First-principles data

1. monoclinic HfO2, defect pair of a nitrogen atom occupying an oxygen lattice site and a nitrogen atom occupying an oxygen lattice site (NO–NO), at O sites with 4 Hf neighbors (average 2.20 Å) and 4 Hf neighbors (average 2.20 Å), spin moment 1 μB in the -1 charge state and 0 μB in the -2 charge state, with the -2 charge state in a metastable structure: HISS (remark: one charge is never the lowest (negative U); the pair isn't bound at some charges; this method missed its lab check) trap level Et − Ev (1-/2-) 2.54 eV, trap depth Ec − Et (1-/2-) 4.04 eV